Computed values

CoBiSe$_2$ (R$\bar{3}$m, no. 166) was studied in r²SCAN, where its nearest-neighbour bond length d(Co–Se) equals 2.38 Å and its nearest-neighbour bond length d(Bi–Se) equals 2.95 Å.

Within r²SCAN+rVV10, UBi$_2$BaS$_6$ (R$\bar{3}$, no. 148) is found to have a nearest-neighbour bond length d(U–S) of 2.71 Å, a nearest-neighbour bond length d(Bi–S) of 2.74 Å and a nearest-neighbour bond length d(Ba–S) of 3.11 Å.

Hf$_6$CoCl$_{15}$ (Im$\bar{3}$m, no. 229) was studied in r²SCAN, where its n-type DOS effective mass equals 3.1 m_0, its effective density of states in the conduction band at 300 K equals 1.4e+20 cm⁻³, its E$_{CB2}$ − E$_{CB1}$ equals 0.00 eV, its effective mass of a hole (m*$_h$) equals 1.2 m_0, its hole density-of-states effective mass equals 2.4 m_0 and its effective density of states for holes at T = 300 K equals 9.2e+19 cm⁻³.

Pt$_2$La$_3$Si$_4$ (C2/m, no. 12) was studied in r²SCAN, where its imaginary part of the dielectric constant due to interband transitions at 3 eV equals 12 and its imaginary part of the dielectric constant due to interband transitions at 5 eV equals 9.2.

SrGe$_7$N$_{10}$ (Pc, no. 7) was studied in r²SCAN, where its enthalpy of formation equals -0.26 eV/atom.

PdNiAgF$_6$ (P4$_2$nm, no. 102) was studied in r²SCAN+U, where its enthalpy of formation equals -1.66 eV/atom.

Sc2IrGe2 (C2/m) was studied in r²SCAN, where its unscreened Drude ħω_p equals 2.93 eV, its minimum Drude plasma frequency over polarization directions equals 2.27 eV, its lowest bulk plasmon energy equals 17.43 eV, its solar-weighted absorptance of an optically thick sample equals 50 %, its visible light transmission (VLT) through a 10 nm film equals 24 % and its spectral width of the indefinite-permittivity range equals 0.00 eV.

Within r²SCAN, Cs3KCd2F9 (P-3m1) (remark: metallic, and in good metals electrons carry most of the heat) is found to have a Pugh's ductility index (B/G) of 2.31, a longitudinal sound velocity of 3.79 km/s, a transverse speed of sound of 1.99 km/s, an average acoustic velocity of 2.22 km/s, a Debye temp. of 247 K and a minimum lattice thermal conductivity of 0.60 W/(m K).